At the PBEsol (partly with r2SCAN force constants) + T-matrix and Boltzmann transport level, a substitutional Si impurity at the Hf site in monoclinic HfO2 (charge state -2, free-carrier scattering neglected, defect concentration 1×10²⁰ cm⁻³, lattice parameters a < b < c) (remark: the same calculation in r2SCAN missed its lab check on dopants that give free carriers; the defect's scattering is probably a little low; the host's anharmonic force constants fit less well than usual) shows a lattice thermal conductivity along the a axis at 300 K of 10.8 W/(m K), a lattice thermal conductivity along the b axis at 300 K of 12.3 W/(m K) and a lattice thermal conductivity κ_L along c* at 300 K of 9.33 W/(m K). According to r2SCAN-D4//ωB97X-D3(BJ), gaseous TiOI2 (name: diiodooxotitanium) (remark: not checked against measurements) has a vertical ionization energy of 9.44 eV, an adiabatic ionization potential with rearrangement of the cation of 9.23 eV and an adiabatic electron affinity of 2.71 eV. At the DD-RSH-CAM level, P in an interstitial position in cubic BAs shows a minimum P–B interatomic distance in charge state +1 of 1.77 Å, a minimum P–B interatomic distance in charge state 0 of 1.79 Å and a minimum P–B interatomic distance in charge state -1 of 1.85 Å. At the PBEsol ΔSCF on r2SCAN geometries level, the complex formed by a substitutional F impurity at the O site and a substitutional N impurity at the O site in ordered Hf0.5Zr0.5O2 (Pc) (polar orthorhombic phase, Hf and Zr in alternate (001) planes, charge -2, on the O site with 2 Zr at 2.04 to 2.16 Å and 1 Hf at 2.13 Å and the O site with 2 Hf at 2.12 to 2.24 Å and 2 Zr at 2.15 to 2.26 Å, atom: F with 2 Zr at 2.23 to 2.28 Å, 1 Hf at 2.24 Å, 6 O at 2.49 to 2.83 Å and 1 N at 2.83 Å, part of the defect) (remark: such values missed their lab check, which had only other elements; less sure, as charge may have moved towards the hole) shows a F 1s core-level binding energy shift relative to substitutional F on the O site in charge state +1 of -0.59 eV. At the HSE06 on r2SCAN geometries level, an O atom (bonded to 4 In; 3.12 Å from the defect) at an O vacancy (charge +2; the missing O was bonded to 3 In; nearest metals In at 2.4 Å, In at 2.6 Å, In at 2.8 Å, In at 3.8 Å and In at 3.9 Å) in amorphous In2O3 (remark: such values missed their lab check; a learned potential made the glass) shows an electric quadrupole coupling constant C_Q of the O-17 nucleus of -4.07 MHz. According to HSE06 on r2SCAN+rVV10 geometries, w-Al0.67Sc0.33N:La with La at 16.7% of cation sites (no applied stress, one SQS realization with cell contents Al24Sc16La8N48) (remark: this method missed its lab check) has a theoretical energy gap (counting any defect levels) of 3.24 eV. At the LAK on r2SCAN geometries level, an O atom (bonded to 1 Ga and 2 Zn; 2.46 Å from the defect) at interstitial H (charge -1; as H on metal; nearest metals Zn at 1.7 Å, Zn at 1.9 Å, In at 2.2 Å, Zn at 2.7 Å and Ga at 3.5 Å) in amorphous InGaZnO_x (In/Ga/Zn molar ratio 1/1/2) (remark: such values missed their lab check; a learned potential made the glass; usually not the lowest form at this charge) shows an electric quadrupole coupling constant C_Q of the O-17 nucleus of 3.34 MHz. At the r2SCAN with HSE06 band edges level, a substitutional Ru impurity at the Al site in wurtzite AlN (P6_3mc) (remark: less sure for a partly filled d or f shell; the host's gap may be too narrow) shows an ε(-2/-1) − E_v of 4.41 eV and an E_c − ε(-2/-1) of 1.19 eV. According to PBEsol ΔSCF on HSE06 geometries, an Al atom (bonded to 4 O at 1.82 to 2.05 Å; 1.8 Å from the defect's centre; 0.1 Å into the amorphous Al2O3 from the interface) at an O vacancy (charge 0; 0.6 Å into the amorphous ZrO2 from the interface) in a stack of amorphous ZrO2 on an amorphous Al2O3 substrate (remark: atoms' shifts narrowly missed their lab check; one small model of the interface; the frozen core made Al's shifts 12% off in test molecules) has an Al 2p core-level shift relative to the same atom in the defect-free structure of -0.66 eV, an initial-state Al 2p binding energy shift relative to the same atom in the defect-free structure of 0.00 eV and a final-state (screening) contribution to the Al 2p binding energy shift relative to the same atom in the defect-free structure of -0.66 eV. At the r2SCAN (VASP) level, As on Ga's site at the antiphase boundary on (110) in GaP (F-43m) (after sliding sideways from the ideal structure, charge 0, relative to its site in the bulk) (remark: not checked against measurements; the reference site may not be converged) shows an E_site at d = 0.9 Å from the fault center (neighbors: 3 P, 1 Ga) of -0.568 eV, a site energy at 2.9 Å from the fault center with 4 P neighbors of -0.285 eV, a site energy at 4.9 Å from the fault center with 4 P neighbors of -0.014 eV and a site energy at 6.8 Å from the fault center with 4 P neighbors of -0.104 eV. According to PBEsol ΔSCF on r2SCAN+rVV10 geometries, a Ti atom (in Cl3Ti; bonded to 3 Cl, and to Ru of the surface) of the adsorbed product of the step TiCl4 → TiCl3* + Cl* on Ru(0001) (clean surface) (surface concentration Γ = 0.99 nm⁻²) (remark: not checked against measurements; the product may have lower forms; less sure for a transition metal in a compound) has a ΔE_B(Ti 2p3/2) relative to Ti bound to 4 Cl in TiCl4(g), with the adsorbate-free work function φ added to the Fermi-referenced E_B of -4.85 eV. At the r²SCAN level, substitutional F on the O site in amorphous Ga-Zn-O (Ga:Zn = 5:1) (on a threefold O site with Ga neighbors at 1.85, 1.85 and 1.89 Å in the pristine host, Fermi energy at the conduction band edge, with respect to ½F2 and ½O2) (remark: a learned potential made the glass; not checked against measurements; one site in one model; the ion has left its site, so it's more like an interstitial near a neutral vacancy) shows a formation energy of the defect in the -1 charge state of 0.52 eV.